Computed values

[r²SCAN] Pb2SSe (space group P4/mmm): energy relative to the Pmn21 structure = 2.16 meV/atom